Simulation summary

## clean tungsten (110) surface, dicarbonyl(methylcyclopentadienyl)(nitrosyl)molybdenum adsorbed on a full inhibitor layer of butanethiol (bound by BuSH → C4H9* + S* + ½ H2; 2.7 per nm²), less one molecule per cell,, surface cell area 1.48 nm²
r²SCAN+rVV10 results
d(H_ads–W_surf), shortest: 2.63 Å
vertical distance of the precursor's Mo above the undisturbed layer's highest heavy atom: 0.9 Å
Bader net charge of the adsorbate: -0.07 e